DFT results

## low-density a-InGaZnO4 (ρ = 4.75 g/cm³), Zn atom (neighbours O at 1.94, 1.97 and 2.10 Å; nearest metal Ga at 2.76 Å; 4.22 Å from the defect) at an O vacancy holding one H (charge 0; as H on metal; the missing O was bonded to 3 In; nearest metals In at 2.2 Å, In at 2.3 Å, In at 2.4 Å, Zn at 3.2 Å and In at 3.7 Å)
r2SCAN meta-GGA results
remark: not checked against measurements; a learned potential made the glass; it may ionize in a larger cell; the isotropic part lacks core polarization; this form is never the stable one in HSE06
isotropic ⁶⁷Zn hyperfine coupling constant: 481 MHz
smallest-magnitude principal component of the zinc-67 hyperfine interaction: 469 MHz
intermediate-magnitude ⁶⁷Zn A-tensor principal component: 471 MHz
principal ⁶⁷Zn hyperfine coupling constant of largest magnitude: 501 MHz

## non-crystalline Ga-Zn oxide of metal composition Ga:Zn = 1:1, Zn atom (neighbours O at 1.93, 1.99 and 2.00 Å; H at 1.70 Å; nearest metal Zn at 2.80 Å; 1.7 Å from the defect) at an O vacancy holding one H (charge 0; as H on metal; the missing O was bonded to 1 Ga and 2 Zn; nearest metals Zn at 1.6 Å, Ga at 1.9 Å, Zn at 1.9 Å, Ga at 3.3 Å and Ga at 3.4 Å)
LAK on r²SCAN geometries results
remark: not checked against measurements; a learned potential made the glass; the isotropic part lacks core polarization; this form is never the stable one in HSE06
isotropic ⁶⁷Zn hyperfine coupling constant: 45.9 MHz
smallest-magnitude principal component of the zinc-67 hyperfine interaction: 42.6 MHz
intermediate-magnitude ⁶⁷Zn A-tensor principal component: 43.2 MHz
principal ⁶⁷Zn hyperfine coupling constant of largest magnitude: 52.0 MHz

## amorphous Ga-Zn oxide (Ga:Zn = 2:1), Zn atom (neighbours O at 1.91, 1.94, 1.98 and 2.02 Å; nearest metal Zn at 2.94 Å; 4.19 Å from the defect) at an O vacancy (charge +1; the missing O was bonded to 2 Ga and 2 Zn; nearest metals Zn at 1.8 Å, Zn at 1.8 Å, Ga at 2.1 Å, Ga at 2.4 Å and Ga at 3.5 Å)
HSE06 on r²SCAN geometries results
remark: not checked against measurements; a learned potential made the glass; the isotropic part lacks core polarization; this form is never the stable one in HSE06
isotropic ⁶⁷Zn hyperfine coupling constant: 24.6 MHz
smallest-magnitude principal component of the zinc-67 hyperfine interaction: 23.7 MHz
intermediate-magnitude ⁶⁷Zn A-tensor principal component: 23.9 MHz
principal ⁶⁷Zn hyperfine coupling constant of largest magnitude: 26.1 MHz